DFT results

HSE06+SOC gives electrons in Sr4PtTi3O12 (space group P4/m) a (S²σ/τ)_max at room temperature of 7.3 ×10¹⁰ W/(m K² s), a (S²σ/τ)_max at T = 600 K of 22 ×10¹⁰ W/(m K² s) and a (S²σ/τ)_max at T = 900 K of 43 ×10¹⁰ W/(m K² s).

DFT (r2SCAN) gives N3 P1 Ti1 (space group Amm2, orthorhombic) (calculated at 300 K) a phonon thermal conductivity along the a axis of 29 W/m-K, a lattice thermal conductivity along the b axis of 21 W/m-K and a κL along c of 10 W/m-K.

r2SCAN+rVV10 predicts that K2 P2 S7 Sm1 (space group C2, monoclinic) (remark: without LO-TO splitting) has an ω_max(Γ) of 634 cm-1.

DFT (r2SCAN) predicts that beta-ruthenium tetraphosphide (space group P-1, triclinic) has a maximum polar LO phonon wavenumber of 519 cm-1.

DFT (r2SCAN) gives ordered ZnTe0.2Se0.8 (space group R3m, rhombohedral) (remark: signs depend on the cell's orientation) a SHG coefficient d33 of 35.6 pm/V, a SHG coefficient d22 of -23.6 pm/V and a SHG coefficient d31 of -15.2 pm/V.

r2SCAN+U predicts that nickel(II) carbonate (space group R-3c, rhombohedral) (calculated at 300 K) has a κph of 14 W/m-K, a lattice thermal conductivity κ_pure of isotopically pure material of 15 W/m-K, a phonon thermal conductivity for a grain size of 100 nm of 10 W/m-K, a thermal diffusivity α (lattice only) of 5.2 mm²/s, a CV per unit volume of 2.78 MJ/(m³ K) and an anharmonic linewidth/frequency (heat-capacity-weighted, %) of 1.0.

r2SCAN and r2SCAN+rVV10 predicts that silicon diselenide (space group P21/c, monoclinic) has a high-frequency dielectric constant of 5.10, an ionic dielectric constant of 1.18, an index of refraction of 2.26, a linear birefringence of 0.182, a reflectance in the transparent region below the gap of 0.149 and an αe of 11.2 Å³ per formula unit.

r2SCAN+U gives CuNiFeF6 (space group P42nm) (at 300 K) a κph of 3.6 W/m-K, a lattice thermal conductivity κ_pure of isotopically pure material of 3.6 W/m-K, a phonon thermal conductivity for a grain size of 100 nm of 3.1 W/m-K, a thermal diffusivity α (lattice only) of 1.2 mm²/s, a CV per unit volume of 3.12 MJ/(m³ K) and an anharmonic linewidth/frequency (heat-capacity-weighted, %) of 4.1.

DFT (r2SCAN) gives Cu1 O1 Te1 Y1 (space group P4/nmm, tetragonal) a constant-volume specific heat capacity at 298 K of 0.305 kJ/(kg K).

DFT (r2SCAN) predicts that rutile tantalum dioxide (remark: has imaginary modes; may be too low, without LO-TO splitting) has a phonon cutoff frequency of 699 cm-1.

r2SCAN+rVV10 gives Mo2SeS3 (space group P3m1) (at 300 K) an ω at 50% κph accumulation of 96 cm-1 and an ω at 90% κph accumulation of 157 cm-1.

DFT (r2SCAN) predicts that lithium calcium germanate (space group I-42m, tetragonal) has a maximum longitudinal piezoelectric modulus e of 1.08 C/m², a longitudinal d_max of 11.4 pC/N, a largest shear component of the piezoelectric strain tensor of 39.9 pC/N, a hydrostatic charge coefficient dh (absolute value) of 0.0 pC/N, a maximum longitudinal piezoelectric voltage coefficient g33* of 109 mV m/N and a (k_t²)_max of 7.8 %.